Calculated properties

fluorinated β-Ga2O3 (010) surface with an F coverage of 11.6 nm⁻², reaction Ga(CH3)* + 2 F* → Ga vacancy + GaF2(CH3)(g) at a top Ga atom (originally bonded to 3 F and 2 O), cell area 1.37 nm² by RPBE//r2SCAN+rVV10 (remark: not checked against measurements; the surface is metastable, as it has a lower form) -> desorption energy of the etching product 2.13 eV